Formula  Case  Functional  Remark  Result
Si(100)-(2×1):H with one H per dimer atom  reaction EtOH → OEt* + H* (by O-H scission, opening one of the surface's Si-Si bonds; EtOH = ethanol), surface cell area 1.18 nm²  r2SCAN+rVV10  this method missed its lab check on barriers  transition-state energy relative to the adsorbed state 1.15 eV; ΔETS (vs. separated reactants) 0.82 eV
Al(CH3)2Cl adsorbed on Al-terminated θ-CuAl2(001) precovered with 2.2 acac per nm²  1.83 nm² cell, acac: acetylacetonate  rev-vdW-DF2  this method missed its lab check on clean surfaces; the surface itself rearranges; the layer has a lower arrangement that the search missed  adsorption energy, with more negative values meaning stronger binding -1.51 eV